DFT results

| compound | symmetry | system | method | Mo–As distance to the 4 nearest As neighbors [Å] | stretching force constant between molybdenum and each of its 4 nearest arsenic atoms [eV/Å²] |
|---|---|---|---|---|---|
| zinc-blende AlAs | F-43m | Mo on Al's site, charge +1, 2 unpaired electrons | r2SCAN meta-GGA | 2.48 | 8.4 |